When the elementary step MoO(OH)* + * → MoO2* + H* on Mo3Si(110) with Si termination is calculated with RPBE//rev-vdW-DF2 (remark: this method puts whole depositions too far uphill), the reaction energy (each species adsorbed separately) is -0.25 eV. We ran rev-vdW-DF2//r2SCAN+rVV10 on the reaction O-H* + Ru(dmpd)2 → O-Ru(dmpd)* + Hdmpd (Ru(dmpd)2 = bis(2,4-dimethylpentadienyl)ruthenium) at a full inhibitor layer of acetic acid (bound by AcOH + OH* → C2H3O2* + H2O; 3.4 per nm²), less one molecule per cell, on amorphous SiO2 with 4.1 OH per 100 Å² of surface (surface cell area 1.45 nm²) (remark: not checked against measurements; a spectator ligand has slipped on or left its metal; one patch of a glass that a learned potential made; the slab has a lower form) and found that its reaction energy (from the separated reactants to the adsorbed products) is 0.47 eV. We ran optB88-vdW//rev-vdW-DF2 on the reaction NH3* → NH2* + H* on Ir(211) (remark: not checked against measurements) and found that its reaction energy (each species adsorbed separately) is -0.57 eV. When the etch step (*Ge)GeI3 → *GeI + GeI2(g) (GeI2 leaving) on Ge(111) with a monolayer of H (one on each outermost Ge atom) (cell area 1.25 nm²) is calculated with rev-vdW-DF2//r2SCAN+rVV10 (remark: r2SCAN+rVV10 missed its lab check on desorption), the reaction energy (to the separated products) is 0.80 eV and the desorption energy of the gaseous product is 0.64 eV. We ran RPBE//rev-vdW-DF2 on the reaction AlCpI* → AlI* + (Cp)* on Al/Co-terminated CoAl(110) (remark: this method puts whole depositions too far uphill) and found that its reaction energy (each species adsorbed separately) is 0.08 eV. When the reaction SnCl2(g) → SnCl2* (addition to dangling bonds; the Sn atom bridges the two sites) at the two atoms of one dimer (bare Ge and bare Ge) on clean Si(001)-(2×1) (2.36 nm² supercell) is calculated with r2SCAN+rVV10 (remark: not checked against measurements), the reaction energy (from the separated reactants to the product) is -1.14 eV. When the decomposition of surface-bound PF3 to surface-bound PF2 and fluorine adatom on Mo(110) is calculated with optB88-vdW//rev-vdW-DF2 (remark: not checked against measurements), the reaction energy (each species adsorbed separately) is -1.04 eV. When the reaction MoCl5 → MoCl4* + Cl* at a full inhibitor layer of butylphosphonic acid (bound by BuPO3H2 → PC4H10O3* + ½ H2; 5.4 per nm²), less one molecule per cell, on bare Cu(111) (1.48 nm² cell) is calculated with rev-vdW-DF2//r2SCAN+rVV10 (remark: not checked against measurements; the inhibitors move aside, over an unknown barrier; the reference layer relaxed to a lower form), the reaction energy (from the separated reactants to the adsorbed products) is -0.64 eV. When the elementary step Ti(CH3)* → Ti* + CH3* on the Al-terminated Al3Ti(110) slab is calculated with optB88-vdW//rev-vdW-DF2 (remark: this method puts whole depositions too far uphill), the reaction energy (each species adsorbed separately) is 0.55 eV. When the reaction CH3CH(CH3)NC(CH3)NC(CH3)CH3* → CH3CH(CH3)NC(CH3)NC(CH2)CH3* + H* on Co/Si-terminated CoSi(100) is calculated with rev-vdW-DF2 (remark: not checked against measurements), the reaction energy (each species adsorbed separately) is -0.32 eV. We ran rev-vdW-DF2 on cyclo[CCCH2CH2CH(O)CH](ads) → CCH2CH2CH(O)CHC(ads) on W(110) (remark: not checked against measurements) and found that its reaction energy (each species adsorbed separately) is -0.34 eV. When the reaction AlH(CH3)2F* → Al(CH3)2F* + H* on Al-terminated Al3Ta(110) is calculated with RPBE//rev-vdW-DF2 (remark: this method puts whole depositions too far uphill), the reaction energy (each species adsorbed separately) is 0.46 eV. We ran r2SCAN+rVV10 on the reaction Si-O + HF → Si-F + H-O of one molecule with one Si-O bond in amorphous-phase Si2N2O (one site picked for a low-lying TS, d(Si–O) = 1.63 Å, ∠Si–O–Si = 122°, attacked Si bound to 3 O + 1 N, leaving O to 2 Si) (remark: this method missed its lab check on reaction energies; a learned potential made the glass; the attacked bond doesn't fully break) and found that its reaction energy (from the free gas and the empty glass, negative if favourable) is -0.76 eV. We ran ωB97M-V//r2SCAN+rVV10 on the reaction O-HfBr3* + H2O → O-HfBr2(OH)* + HBr (co-reactant's ligand exchange; following O-H* + HfBr4 → O-HfBr3* + HBr; the grafted Hf is bonded to two O and one OH of the surface) on hydroxylated m-HfO2(-111) (2.3 terminal OH nm⁻², 2.3 bridging OH nm⁻²) (1.31 nm² supercell) (remark: not checked against measurements; other bonds change too) and found that its reaction energy (from the separated reactants to the separated products) is 0.16 eV, its reaction energy (from the separated reactants to the adsorbed products, before desorption) is -0.44 eV and its desorption energy of the gaseous product is 0.59 eV. When the reaction B-N + H2 → B-H + H-N of one molecule with one B-N bond in threefold-coordinated (sp²) amorphous BN (single site chosen for a low-energy TS and product: bond length 1.51 Å, B under attack bound to 3 N, departing N bound to 3 B with angles of 105° and 135° to that bond) is calculated with r2SCAN+rVV10 (remark: this method missed its lab check on reaction energies; the glass is a bond-switching model), the reaction energy (from the free gas and the empty glass, negative if favourable) is -2.57 eV. When the reaction O-H* + Ru(EtCp)2 → O-Ru(EtCp)* + EtCpH (Ru(EtCp)2 = bis(ethylcyclopentadienyl)ruthenium) on amorphous InGaZnO4 with 6.9 OH per 100 Å² of surface (surface cell area 1.16 nm²) is calculated with r2SCAN+rVV10 (remark: not checked against measurements; one patch of a glass that a learned potential made; the slab has a lower form), the reaction energy (from the separated reactants to the adsorbed products) is -0.09 eV, the reaction energy (from the separated reactants to the separated products) is 1.68 eV, the reaction energy (from the separated reactants to the separated products, with the surface annealed) is 1.50 eV and the desorption energy of the gaseous product is 1.77 eV.